r²SCAN+rVV10 run on bare TiN(100), reaction [C2H5O]* + Hf(NMe2)4 → NMe2* + [C2H5O]Hf(NMe2)3 (Hf(NMe2)4 = tetrakis(dimethylamido)hafnium) at a full inhibitor layer of ethanol (bound by EtOH → C2H5O* + ½ H2; 6.7 per nm²), less one molecule per cell,, 1.78 nm² cell finished: d(Hf–O) of the reacting pair at the TS = 2.20 Å, d(N–Ti) of the reacting pair at the TS = 2.07 Å, d(Hf–N) of the reacting pair at the TS = 2.85 Å
r²SCAN+rVV10 run on non-crystalline Si₃N₄ with 4.3 surface NH₂ and 4.3 surface NH per square nanometer, reaction [C2H3O2]* + HfI4 → I* + [C2H3O2]HfI3 at a full inhibitor layer of acetic acid (bound by AcOH + NH2* → C2H3O2* + NH3; 4.3 per nm²), A = 1.16 nm² per cell (remark: one patch of a glass that a learned potential made; the slab has a lower form) finished: d(Hf–O) of the reacting pair at the TS = 2.08 Å, d(I–Si) of the reacting pair at the TS = 2.81 Å, d(Hf–I) of the reacting pair at the TS = 2.89 Å, d(O–Si) of the reacting pair at the TS = 2.44 Å
r²SCAN+rVV10 run on clean Cu(111), reaction [C2F3O2]* + HfCl4 → Cl* + [C2F3O2]HfCl3* at a full inhibitor layer of CF3COOH (bound by CF3COOH → C2O2F3* + ½ H2; 6.1 per nm²), less one molecule per cell,, A = 1.48 nm² per cell finished: d(Hf–O) of the reacting pair at the TS = 2.10 Å, d(Hf–Cl) of the reacting pair at the TS = 3.15 Å, d(Cl–Cu) of the reacting pair at the TS = 2.70 Å
r²SCAN+rVV10 run on OH-terminated amorphous HfO₂ (6.7 OH nm⁻²), reaction [C5H7O2]* + Hf(NEtMe)4 → NEtMe* + [C5H7O2]Hf(NEtMe)3* (Hf(NEtMe)4 = tetrakis(ethylmethylamido)hafnium) at a full inhibitor layer of acetylacetone (enol) (bound by Hacac + OH* → C5H7O2* + H2O; 3.3 per nm²), A = 1.19 nm² per cell (remark: an unconfirmed saddle; one patch of a glass that a learned potential made) finished: shorter of the two Hf-O distances involved in the reaction at the transition state = 2.13 Å, longer active Hf-O distance in the transition state = 4.00 Å, shorter of the two N-Hf distances involved in the reaction at the transition state = 2.30 Å, longer active N-Hf distance in the transition state = 3.06 Å